Computed values

compound  symmetry  case  theory  net magnetization [μ_B/atom]
hexagonal PuGa2  P6/mmm, No. 191  (11-20) biaxial strain, ε = +2.25%  r2SCAN  1.89